Computed values

Task: estimate the mTASK result for BAl3P3As in P3m1.
Answer: effective mass of electrons 0.20 m_0

Q: What does r2SCAN give for Sr2ZnI6 (strontium zinc iodide) in C2/m?
A: The effective mass of electrons is 0.61 m_0.

Q: What does r2SCAN give for SrLaAgSSe2 in Cmcm?
A: The effective mass of electrons is 0.80 m_0.

Task: estimate the PBEsol result for ordered ZnAl1.5Ga0.5O4 in R-3m.
Answer: effective mass of electrons 0.32 m_0

Q: What does SCAN+rVV10 give for ScAl3O6 in P-6m2?
A: The effective mass of electrons is 0.67 m_0.

Q: What does SCAN give for CaMgC4 (calcium magnesium carbide) in Cmmm?
A: The effective mass of electrons is 0.47 m_0.

Task: estimate the PBEsol result for CaGeIn4O8 in R3m.
Answer: effective mass of electrons 1.56 m_0

Q: What does rVV10 give for Sn3PbF4Br4 in Cm?
A: The effective mass of electrons is 0.32 m_0.